Computed values

clean W(110), surface W atom (bonded to 10 W, and to N of the adsorbate; 0.2 Å above the adsorbate-free surface's top heavy atom; one of 3 alike) beside reacted Mo(NtBu)2(NMe2)2 (split into C10H24MoN3 (on W) and C2H6N (on W)), θ = 0.67 nm⁻²; r2SCAN+rVV10 (remark: other products may be lower); shortest W–W bond length 2.69 angstrom; d_max(W–W) 3.24 angstrom; r(W_surf–N_ads) 2.13 angstrom
acid attack by aqueous H3O⁺ on Ge(OH)3-OH that hydrolyzes its Ge-O bond, 3 extra explicit H2O, [etchant] = 1 M, associative pathway; ωB97M-V/C-PCM//B3LYP-D4 (remark: this method missed its lab check; probably too high, as the hydronium must stay beside the bond); ΔG of the reactant complex vs. separated reactants (25 °C) 28.8 kJ/mol; first transition-state free energy with respect to infinitely separated reactants (germanium–oxygen bond formation and hydrogen transfer, 25 °C) 44.7 kJ/mol; relative Gibbs energy of the intermediate adduct (25 °C, separated reactants taken as zero) 46.6 kJ/mol; free-energy change from the separated reactants to the second transition state (Ge–O bond scission accompanied by hydrogen transfer) at 25 °C 45.5 kJ/mol; Gibbs free energy of the product complex relative to the separated reactants at 25 °C 26.9 kJ/mol
reaction Ni(iPr-dad)* → Ni* + iPr-dad* on Ni/Si-terminated NiSi(010) (axes b < a < c), iPr-dad: 1,4-diisopropyl-1,4-diazabutadiene; harmonic transition-state theory on RPBE//rev-vdW-DF2 (remark: the surface itself rearranges; may include a sideways shift of the top layer, which this method favours); 200 °C forward rate constant, log10(k/s⁻¹) 7.0; 300 °C forward rate constant, log10(k/s⁻¹) 8.0; 400 °C forward rate constant, log10(k/s⁻¹) 8.7
α-cristobalite SiO2(101) with 4.9 Si-CH3 per 100 Å², etch step (*O)3Si(CH3) + HF(g) + HF(g) → (*O)3SiF + CH4(g) + HF(g) (HF replacing CH3, with a second HF as the proton's relay), periodic slab with a lateral area of 1.63 nm²; r2SCAN+rVV10; position of the slab's highest filled level prior to reaction, with the vacuum level set to zero -7.32 eV; lowest unoccupied orbital energy of the initial slab on the absolute vacuum scale -0.65 eV; out-of-plane dipole change per cell at the transition state (relative to the surface before reaction, positive outwards) -0.20 e Å